Li2EuGeS4 (space group I-42m), biaxially strained by +1.5% in the (100) plane by PET-OMat-S (machine-learned potential) → strain energy Es 2.245 meV/atom, half-trace of the in-plane stress tensor (compression negative) 1.120 GPa
CoPtNi (space group P3m1), biaxially strained by +3% in the (11-20) plane by PET-OMat-S (machine-learned potential) → strain energy Es 26.35 meV/atom, half-trace of the in-plane stress tensor (compression negative) 10.61 GPa
Mg3VNi4 (space group R-3m), uniaxial strain ∥ [11-20]: -0.8% by SevenNet-l3i5 (machine-learned potential) → strain energy Es 0.275 meV/atom, stress along the uniaxial loading direction (positive for tension) -0.804 GPa
scheelite-type BaWO4 (space group I41/a), -1.2% uniaxial strain along [001] by PET-OMAD-S (machine-learned potential) → strain energy Es 0.434 meV/atom, stress along the uniaxial loading direction (positive for tension) -0.692 GPa
W2MoSe6 (space group P-6m2), biaxially strained by +1.5% in the (0001) plane by PET-MAD-S 1.6+D3(BJ) (machine-learned potential) → strain energy Es 5.971 meV/atom, half-trace of the in-plane stress tensor (compression negative) 2.921 GPa
ordered AgTlS1.5Te0.25Se0.25 (space group P1), +3.6% [001] uniaxial strain, lateral dimensions fixed by DFT (r2SCAN) → strain energy Es 7.475 meV/atom, stress along the uniaxial loading direction (positive for tension) 2.461 GPa
A15 V3Pd (space group Pm-3n), [110]–[001] shear strain: +3.6% by MEAM (force field) → strain energy Es 3.717 meV/atom, shear stress 2.304 GPa
Co7Al (space group Fm-3m), biaxially strained by +0.75% in the (001) plane by PET-OMat-S (machine-learned potential) → strain energy Es 0.683 meV/atom, half-trace of the in-plane stress tensor (compression negative) 1.244 GPa
antiferrodistortive strontium titanate, biaxially strained by -3% in the (001) plane by DFT (LDA) → strain energy Es 24.27 meV/atom, half-trace of the in-plane stress tensor (compression negative) -11.55 GPa
WMoO6, sheet, +1% biaxial strain in its plane by DFT (r2SCAN) → strain energy Es 1.970 meV/atom, avg. in-plane σ2D (tension > 0) 2.048 N/m
In8NAs7 (space group R3), [1-100]–[0001] shear strain: +1.5% by DFT (PBEsol) → strain energy Es 0.438 meV/atom, shear stress 0.380 GPa
Ag5Au2 (space group C2/m), biaxially strained by +2% in the (100) plane by PET-OMAD-S (machine-learned potential) → strain energy Es 5.883 meV/atom, half-trace of the in-plane stress tensor (compression negative) 2.827 GPa